DFT results

Q: What does DFT-r2SCAN give for interstitial O at the asymmetric 48.9° Σ51 (1 -4 0)/(-10 -2 7) grain boundary in bcc Mo (rank 89 among 121 sites, lowest MLIP energy first, solute density 0.81 nm⁻²)?
A: The smallest distance between an oxygen atom and any molybdenum atom is 1.93 Å, the oxygen solute charge by Bader partitioning is -1.24 e and the Voronoi cell volume of the O solute is 11.9 Å3.